{"compound": "Ca2Ag", "space_group": "C2/m", "method": "r²SCAN", "permittivity at 633 nm (ε1)": -9.6, "permittivity at 633 nm (ε2)": 5.0}